Calculated properties

According to r²SCAN, a metal with a share of the trapped electrons at interstitial H (charge -1; with two electrons trapped on metals) in In-Ga-Zn oxide (amorphous, 1:2:1 metal atomic ratio) (remark: such values missed their lab check; a learned potential made the glass; some sites may ionize in a larger cell; some sites include a lasting rearrangement of the glass; most sites are probably less stable than at charge +1) has a ⁶⁷Zn nuclear quadrupole coupling constant C_Q (mean absolute value, 4 sites with Zn in that position) of 22.7 MHz, an unsigned ⁶⁷Zn QCC (C_Q), min. over 4 Zn sites of 14.7 MHz, a highest absolute value of C_Q(⁶⁷Zn) across 4 Zn-occupied sites of 27.5 MHz and a 1σ spread in the magnitude of C_Q(⁶⁷Zn) across 4 Zn sites of 5.6 MHz.
At the r²SCAN level, the nearest metal to an H on metal at an O vacancy holding one H (charge -1; with two electrons trapped on metals) in InGaZnO4 in a low-density amorphous state at 5.53 g/cm³ (remark: such values missed their lab check; a learned potential made the glass; some sites may ionize in a larger cell; most sites include a lasting rearrangement of the glass; most sites are probably less stable than at charge +1) shows a ⁶⁷Zn nuclear quadrupole coupling constant C_Q (mean absolute value, 5 sites with Zn in that position) of 22.2 MHz, an unsigned ⁶⁷Zn QCC (C_Q), min. over 5 Zn sites of 13.9 MHz, a highest absolute value of C_Q(⁶⁷Zn) across 5 Zn-occupied sites of 37.3 MHz and a 1σ spread in the magnitude of C_Q(⁶⁷Zn) across 5 Zn sites of 9.5 MHz.
At the r²SCAN level, the nearest metal to an H on metal at interstitial H (charge -1) in In-Ga-Zn oxide (amorphous, 5:1:6 metal atomic ratio) (remark: such values missed their lab check; a learned potential made the glass; some sites include a lasting rearrangement of the glass; most sites probably have a lower form) shows a ⁶⁷Zn nuclear quadrupole coupling constant C_Q (mean absolute value, 9 sites with Zn in that position) of 20.0 MHz, an unsigned ⁶⁷Zn QCC (C_Q), min. over 9 Zn sites of 9.2 MHz, a highest absolute value of C_Q(⁶⁷Zn) across 9 Zn-occupied sites of 29.4 MHz and a 1σ spread in the magnitude of C_Q(⁶⁷Zn) across 9 Zn sites of 7.5 MHz.
According to LAK on r2SCAN geometries, the metal atom (of those within 4 Å) whose 1s level changes most at an O vacancy (charge +2) in amorphous In-Ga-Zn oxide (In:Ga:Zn = 1:3:2) (remark: such values missed their lab check; a learned potential made the glass; most sites include a lasting rearrangement of the glass) has a ⁶⁷Zn nuclear quadrupole coupling constant C_Q (mean absolute value, 9 sites with Zn in that position) of 34.8 MHz, an unsigned ⁶⁷Zn QCC (C_Q), min. over 9 Zn sites of 8.6 MHz, a highest absolute value of C_Q(⁶⁷Zn) across 9 Zn-occupied sites of 53.9 MHz, a 1σ spread in the magnitude of C_Q(⁶⁷Zn) across 9 Zn sites of 16.7 MHz, a size of the quadrupole coupling C_Q of ⁶⁷Zn (mean over the 3 sites where it's bonded to 3 O) of 51.3 MHz and a size of the quadrupole coupling C_Q of ⁶⁷Zn (mean over the 4 sites where it's bonded to 4 O) of 21.2 MHz.
According to HSE06 on r2SCAN geometries, the metal atom (of those within 4 Å) whose 1s level changes most at an O vacancy (charge +2) in In-Ga-Zn oxide (amorphous, 5:1:3 metal atomic ratio) (remark: such values missed their lab check; a learned potential made the glass; most sites include a lasting rearrangement of the glass) has a ⁶⁷Zn nuclear quadrupole coupling constant C_Q (mean absolute value, 6 sites with Zn in that position) of 46.6 MHz, an unsigned ⁶⁷Zn QCC (C_Q), min. over 6 Zn sites of 19.2 MHz, a highest absolute value of C_Q(⁶⁷Zn) across 6 Zn-occupied sites of 56.5 MHz and a 1σ spread in the magnitude of C_Q(⁶⁷Zn) across 6 Zn sites of 13.8 MHz.
At the LAK on r2SCAN geometries level, a metal with a share of the trapped electrons at an O vacancy (charge 0) in a-InZnO (In:Zn = 1:5) (remark: such values missed their lab check; a learned potential made the glass; some sites may ionize in a larger cell) shows a ⁶⁷Zn nuclear quadrupole coupling constant C_Q (mean absolute value, 9 sites with Zn in that position) of 17.8 MHz, an unsigned ⁶⁷Zn QCC (C_Q), min. over 9 Zn sites of 9.7 MHz, a highest absolute value of C_Q(⁶⁷Zn) across 9 Zn-occupied sites of 42.2 MHz and a 1σ spread in the magnitude of C_Q(⁶⁷Zn) across 9 Zn sites of 9.7 MHz.
At the r²SCAN level, the nearest metal to an H on metal at an O vacancy holding two H (charge +2) in In-Ga-Zn oxide (amorphous, 1:1:2 metal atomic ratio) (remark: such values missed their lab check; a learned potential made the glass; some sites include a lasting rearrangement of the glass) shows a ⁶⁷Zn nuclear quadrupole coupling constant C_Q (mean absolute value, 4 sites with Zn in that position) of 27.5 MHz, an unsigned ⁶⁷Zn QCC (C_Q), min. over 4 Zn sites of 19.5 MHz, a highest absolute value of C_Q(⁶⁷Zn) across 4 Zn-occupied sites of 38.2 MHz and a 1σ spread in the magnitude of C_Q(⁶⁷Zn) across 4 Zn sites of 7.9 MHz.
According to r²SCAN, the nearest metal to an H on metal at interstitial H (charge -1) in amorphous In-Ga-Zn oxide (In:Ga:Zn = 3:1:1) (remark: such values missed their lab check; a learned potential made the glass; some sites include a lasting rearrangement of the glass; most sites probably have a lower form) has a ⁶⁷Zn nuclear quadrupole coupling constant C_Q (mean absolute value, 4 sites with Zn in that position) of 16.4 MHz, an unsigned ⁶⁷Zn QCC (C_Q), min. over 4 Zn sites of 12.6 MHz, a highest absolute value of C_Q(⁶⁷Zn) across 4 Zn-occupied sites of 20.9 MHz and a 1σ spread in the magnitude of C_Q(⁶⁷Zn) across 4 Zn sites of 4.1 MHz.